DFT results

Compound  Symmetry  Functional  Result
monoclinic C₁₈H₁₂Br₂S₄  P2₁/c  r2SCAN+rVV10  bromine 4p band centre (filled states only, valence band top at zero) -3.91 eV
orthorhombic AgYCaSe₂S  Cmcm  r²SCAN  sulfur 3p band centre (filled states only, valence band top at zero) -2.95 eV